- interstitial H near the interface of pseudomorphic Si on Si0.75Ge0.25(001), 6.8 Å into the Si from interface 1, bonded to 2 Si at charge +1, bonded to 1 Si at charge -1: hybrid DFT (HSE06) (remark: one site in one model; this method missed its lab check) isotropic Si-29 hyperfine coupling of the atom with the most spin (charge state 0) -115.0 MHz
- V_O–H pair near the SiO2/GaN heterointerface on the polar faces, 5.8 Å into the amorphous SiO2 from interface 1, the Ga face, (0001), of GaN against SiO2: hybrid DFT (HSE06) (remark: one site in one model; this method missed its lab check) isotropic Si-29 hyperfine coupling of the atom with the most spin (charge state 0) -1148.0 MHz
- a Si vacancy with added 2 H near the interface of pseudomorphic Si0.5Ge0.5 on Si(001), 3.4 Å into the Si from interface 1: hybrid DFT (HSE06) (remark: one site in one model; this method missed its lab check) isotropic Si-29 hyperfine coupling of the atom with the most spin (charge state -1) -415.9 MHz
- Si vacancy near the Si2N2O/Si(001) interface, 7.8 Å into the Si from interface 1, at a site bonded to 4 Si: hybrid DFT (HSE06) (remark: one site in one model; this method missed its lab check) isotropic Si-29 hyperfine coupling of the atom with the most spin (charge state +1) -260.9 MHz
- O dangling bond (backbond to one Si) near the SiO2-on-Si(111) interface, 4.2 Å into the amorphous SiO2 from interface 1: hybrid DFT (HSE06) (remark: one site in one model; the defect moves or rebonds away from this site; its rebonding leaves an atom further out short of a bond; this method missed its lab check) isotropic Si-29 hyperfine coupling of the atom with the most spin (charge state 0) -260.7 MHz
- interstitial hydrogen near the interfaces of a Hf0.5Zr0.5O2/SiO2 bilayer dielectric on Si(001), 0.7 Å into the amorphous SiO2 from interface 2, the first interface of SiO2 with Hf0.5Zr0.5O2, bonded to 1 O at charge +1, bonded to 1 Hf at charge -1: hybrid DFT (HSE06) (remark: one site in one model; the H stays a proton, with its electrons on the stack's own atoms; this method missed its lab check) isotropic Si-29 hyperfine coupling of the atom with the most spin (charge state 0) -783.6 MHz
- B in the Si dangling-bond site backed by two Si and one O, near the interface between HfSiO4 and Si(001), 0.7 Å into the Si from interface 1, the upper (001) face of Si against HfSiO4: hybrid DFT (HSE06) (remark: one site in one model; this method missed its lab check) isotropic Si-29 hyperfine coupling of the atom with the most spin (charge state +1) -238.5 MHz
- nitrogen vacancy (V_N) in the vicinity of the Si3N4/GaN(1-100) interface, 2.5 Å into the amorphous Si3N4 from interface 2, at a site bonded to 3 Si: hybrid DFT (HSE06) (remark: one site in one model; this method missed its lab check) isotropic Si-29 hyperfine coupling of the atom with the most spin (charge state +2) -108.3 MHz
- V_Si plus added H close to the interface between Si3N4 and Si(001), 1.2 Å into the Si from interface 1: hybrid DFT (HSE06) (remark: one site in one model; the passivant doesn't stay bonded at the defect; its rebonding leaves an atom further out short of a bond; its depth differs with its charge; this method missed its lab check) isotropic Si-29 hyperfine coupling of the atom with the most spin (charge state 0) -201.6 MHz